Calculated properties

compound; symmetry; theory; result
La4Ni2Sn5; C2/m; DFT-r2SCAN; "states at the Fermi level per eV per atom of its element (La 5d) 0.63; states at the Fermi level per eV per atom of its element (La 4f) 0.069; states at the Fermi level per eV per atom of its element (Ni 3d) 0.58; states at the Fermi level per eV per atom of its element (Sn 5s) 0.028; states at the Fermi level per eV per atom of its element (Sn 5p) 0.30"
Sr2LaPd2; P4/mbm; DFT-r2SCAN; "states at the Fermi level per eV per atom of its element (Sr 4d) 0.53; states at the Fermi level per eV per atom of its element (La 5d) 1.33; states at the Fermi level per eV per atom of its element (La 4f) 0.062; states at the Fermi level per eV per atom of its element (Pd 4d) 0.17"
ZnSc6S5; C2/m; DFT-r2SCAN; "states at the Fermi level per eV per atom of its element (Zn 3d) 0.015; states at the Fermi level per eV per atom of its element (Sc 3d) 0.55; states at the Fermi level per eV per atom of its element (S 3p) 0.055"
NiCu3; Cmmm; DFT-r2SCAN; "states at the Fermi level per eV per atom of its element (Ni 3d) 0.88; states at the Fermi level per eV per atom of its element (Cu 3d) 0.13"
LaY2AlN; P4/mmm; DFT-r2SCAN; "states at the Fermi level per eV per atom of its element (La 5d) 0.62; states at the Fermi level per eV per atom of its element (La 4f) 0.050; states at the Fermi level per eV per atom of its element (Y 4d) 0.63; states at the Fermi level per eV per atom of its element (Al 3p) 0.020; states at the Fermi level per eV per atom of its element (N 2p) 0.029"
LaPd2Au2Zn; Cmmm; DFT-r2SCAN; "states at the Fermi level per eV per atom of its element (La 5d) 0.77; states at the Fermi level per eV per atom of its element (La 4f) 0.081; states at the Fermi level per eV per atom of its element (Pd 4d) 0.21; states at the Fermi level per eV per atom of its element (Au 5d) 0.070; states at the Fermi level per eV per atom of its element (Zn 3d) 0.011"
V2Ni6Ru; C2/m; DFT-r2SCAN; "states at the Fermi level per eV per atom of its element (V 3d) 0.87; states at the Fermi level per eV per atom of its element (Ni 3d) 0.87; states at the Fermi level per eV per atom of its element (Ru 4d) 0.91"
K3MgIr2O9; P63/mmc; DFT-r2SCAN; "states at the Fermi level per eV per atom of its element (Ir 5d) 0.52; states at the Fermi level per eV per atom of its element (O 2p) 0.19"